Q: What does a mean-field microkinetic model on r2SCAN+rVV10//rev-vdW-DF2 (worse than guessing on published processes) give for Ir thermal ALD on Ir(111) with Ir(acac)3 as precursor, O2 as first co-reactant and NH3 as second co-reactant (doses: 10 Pa for 2 s then 100 Pa for 10 s then 100 Pa for 10 s, with 5 s purges, acac: acetylacetonate) (remark: this model missed its lab check; the model has no sink for the precursor's carbon, so any that stays limits growth; no sign that the precursor is stable)?
A: The highest temperature of the ALD window (scanned from 50 to 400 °C) is 400 °C.

Q: What does a mean-field microkinetic model on RPBE//rev-vdW-DF2 (worse than guessing on published processes) give for thermal atomic layer deposition of rhodium on Rh(111) from (1,3-butadiene)(cyclopentadienyl)rhodium with N2O as the co-reactant (doses: 10 Pa for 2 s then 100 Pa for 10 s, with 5 s purges) (remark: this model missed its lab check; the precursor already loosens a ligand as it lands; the model has no sink for the precursor's carbon, so any that stays limits growth; no sign that the precursor is stable)?
A: The highest temperature of the ALD window (scanned from 50 to 400 °C) is 400 °C.

Q: What does a mean-field microkinetic model on r2SCAN+rVV10//rev-vdW-DF2 (worse than guessing on published processes) give for Mo-on-Mo(110) thermal ALD (precursor: (C5H5)Mo(CO)2NO, first reactant gas: O2, second reactant gas: H2) (doses: 10 Pa for 2 s then 100 Pa for 10 s then 100 Pa for 10 s, with 5 s purges) (remark: this model missed its lab check; the model has no sink for the precursor's carbon, so any that stays limits growth; no sign that the precursor is stable; saturation is unsure, as dense layers rebuild the surface; near this end, the cycles swing, perhaps falsely, and their mean is taken)?
A: The highest temperature of the ALD window (scanned from 50 to 400 °C) is 400 °C.

Task: estimate the a mean-field microkinetic model on r2SCAN+rVV10//rev-vdW-DF2 (worse than guessing on published processes) result for thermal Ru ALD (Ru(cymene)(CHD) + H2O) on Ru(10-15) (doses: 10 Pa for 2 s then 100 Pa for 10 s, with 5 s purges, chd: 1,3-cyclohexadiene, cymene: p-cymene) (remark: this model missed its lab check; every site acts as a step edge in the model; the precursor already loosens a ligand as it lands; the model has no sink for the precursor's carbon, so any that stays limits growth; no sign that the precursor is stable).
Answer: highest temperature of the ALD window (scanned from 50 to 400 °C) 400 °C